First-principles data

rev-vdW-DF2 gives H2 adsorbed on Ru(0001) precovered with 1.9 dmpd per nm² (1.59 nm² cell, dmpd: 2,4-dimethylpentadienyl) (remark: an adsorbed state may be short-lived) a Bader charge on the adsorbate (net) of -0.10 e, a ΔWF on adsorption of 0.02 eV and a harmonic ν_max of the adsorbate of 2046 1/cm. rev-vdW-DF2 gives Mo(CH2CHCH2)Cp(CO)2 adsorbed on Mo(110) precovered with 4.6 O per nm² (surface cell area 1.75 nm²) a Bader charge on the adsorbate (net) of -2.60 e, a ΔWF on adsorption of -0.78 eV and a harmonic ν_max of the adsorbate of 3158 1/cm.